First-principles data

Formula	Space group	Theory	Result
C<sub>16</sub>H<sub>16</sub>N<sub>2</sub>O<sub>2</sub>S	P-1	r²SCAN+SOC	valence-band spin-splitting energy 0.00 meV; α (VB spin splitting) 0.00 eV Å; conduction-electron spin splitting 0.00 meV; conduction-band spin-splitting coefficient α 0.00 eV Å
CaC<sub>2</sub>S<sub>2</sub>O<sub>6</sub>F<sub>6</sub>	R-3	r²SCAN+SOC	valence-band spin-splitting energy 0.00 meV; α (VB spin splitting) 0.00 eV Å; conduction-electron spin splitting 0.00 meV; conduction-band spin-splitting coefficient α 0.00 eV Å
barium selenide (BaSe)	R3m	r²SCAN+SOC	valence-band spin-splitting energy 0.00 meV; conduction-electron spin splitting 0.00 meV
zinc titanium fluoride (Zn<sub>2</sub>TiF<sub>8</sub>)	C2/m	r²SCAN+SOC	valence-band spin-splitting energy 0.00 meV; α (VB spin splitting) 0.00 eV Å; conduction-electron spin splitting 0.00 meV; conduction-band spin-splitting coefficient α 0.00 eV Å
thorium sulfide (Th<sub>2</sub>S<sub>5</sub>)	Pbcn	r²SCAN+SOC	valence-band spin-splitting energy 0.00 meV; α (VB spin splitting) 0.00 eV Å; conduction-electron spin splitting 0.00 meV; conduction-band spin-splitting coefficient α 0.00 eV Å
YHS	P-6m2	r²SCAN+SOC	valence-band spin-splitting energy 0.00 meV; conduction-electron spin splitting 0.00 meV
ordered W<sub>0.5</sub>Mo<sub>0.5</sub>S<sub>2</sub>	Amm2	r²SCAN+SOC	valence-band spin-splitting energy 0.00 meV; conduction-electron spin splitting 56 meV
C11H9NO4	P21	r²SCAN+SOC	valence-band spin-splitting energy 1 meV; conduction-electron spin splitting 0.00 meV
Li2TeO4	P4122	r²SCAN+SOC	valence-band spin-splitting energy 2 meV; conduction-electron spin splitting 0.00 meV
rubidium copper oxide (Rb<sub>3</sub>Cu<sub>5</sub>O<sub>4</sub>)	P2<sub>1</sub>/c	r²SCAN+SOC	valence-band spin-splitting energy 0.00 meV; α (VB spin splitting) 0.00 eV Å; conduction-electron spin splitting 0.00 meV; conduction-band spin-splitting coefficient α 0.00 eV Å
Ga<sub>3</sub>AsTe<sub>2</sub>Se	Cm	r²SCAN+SOC	valence-band spin-splitting energy 7 meV; α (VB spin splitting) 0.44 eV Å; conduction-electron spin splitting 14 meV; conduction-band spin-splitting coefficient α 0.76 eV Å
Ag3CrO4F	P-43m	r²SCAN+SOC	valence-band spin-splitting energy 0.00 meV; α (VB spin splitting) 0.05 eV Å; conduction-electron spin splitting 0.00 meV